DFT (r2SCAN) run on CHf₂N₂Ti in P3m1, Se at the C position, 1 of 4 replaced finished: N(E) within ~0.4 eV of EF = 0.289 states/eV per atom